Computed values

When SScSe [P2$_{1}$] is calculated with HSE06 hybrid DFT (remark: doubtful: it includes the strain energy of another functional's geometry), the formation enthalpy is -1.63 eV per atom.
We ran r2SCAN meta-GGA on Cd5HgSe6 [P31m] and found that its formation enthalpy is -0.66 eV per atom.
We ran HSE06+D3(BJ) on NbSn2S4Se2 [C2/m] (remark: doubtful: it includes the strain energy of another functional's geometry) and found that its formation enthalpy is -0.65 eV per atom.
We ran HSE06 hybrid DFT on Fe$_{2}$PtTa [I$\bar{4}$m2] (remark: doubtful: it includes the strain energy of another functional's geometry) and found that its formation enthalpy is -0.29 eV per atom.
We ran r2SCAN+D3(BJ) on a nanosheet of ClH$_{2}$La [R$\bar{3}$m] (1 layer) and found that its formation enthalpy is -1.43 eV per atom.
When AlB2-type ScZn$_{2}$ is calculated with DFT (PBEsol), the formation enthalpy is -0.38 eV per atom.
We ran mBEEF on H$_{6}$KLiNaRh [F$\bar{4}$3m] and found that its formation enthalpy is -0.39 eV per atom.
We ran WC on La$_{3}$P$_{2}$ [R$\bar{3}$m] (remark: doubtful: it includes the strain energy of another functional's geometry) and found that its formation enthalpy is -1.19 eV per atom.
We ran r2SCAN meta-GGA on chalcopyrite AgGaS$_{2}$ [I$\bar{4}$2d] and found that its formation enthalpy is -0.64 eV per atom. As measured, it has a formation enthalpy of -302.8 kJ/mol (298 K, EMF).
We ran rev-vdW-DF2 on Ga$_{2}$IrSc [Cmcm] (remark: doubtful: it includes the strain energy of another functional's geometry) and found that its formation enthalpy is -0.68 eV per atom.
When a nanosheet of Ga$_{2}$Mg$_{2}$S$_{2}$Se$_{3}$ [P$\bar{3}$m1] (1 layer) is calculated with PET-OMat-S+D3(BJ) (machine-learned potential), the formation enthalpy is -0.99 eV per atom.
When ordered Zr$_{0.5}$Ti$_{1.5}$Ge [Fmm2] is calculated with rMS-RPBEl (remark: doubtful: it includes the strain energy of another functional's geometry), the formation enthalpy is -0.64 eV per atom.
When CoCu$_{2}$Ni [R3m] is calculated with r2SCAN meta-GGA, the formation enthalpy is 0.04 eV per atom.
We ran r2SCAN meta-GGA on Au$_{2}$In$_{3}$PtY$_{3}$ [P$\bar{6}$2m] and found that its formation enthalpy is -0.98 eV per atom.
When Mg$_{4}$O$_{16}$S$_{3}$Te [P$\bar{4}$3m] is calculated with DFT (PBEsol), the formation enthalpy is -1.86 eV per atom.
We ran SCAN on CeGa$_{6}$Ir$_{2}$La [Amm2] (remark: doubtful: it includes the strain energy of another functional's geometry) and found that its formation enthalpy is -0.77 eV per atom.